First-principles data

Cl substitutional for Si at the C11b WSi2 (211) twin boundary, substitutional at a Si site 1.2 Å from the GB plane, one solute per 0.85 nm² by DFT-r2SCAN (remark: not checked against measurements) -> E_seg vs. substitutional solute in bulk WSi2 (E_seg < 0: segregation favored) -1.65 eV